## interstitial O atom in the vicinity of the a-Al₂O₃/a-InGa₃Zn₂O₈ interface, distance to interface 2 = 2.9 Å, in a-Al₂O₃, CN(O) = 2 at q = +2, CN(Al) = 3 at q = -2
HISS results
remark: one site in one model; shallow levels aren't counted
stable charge with the Fermi level at the VBM of amorphous InGa3Zn2O8: 2 e
stable charge with the Fermi level at the CBM of amorphous InGa3Zn2O8: -2 e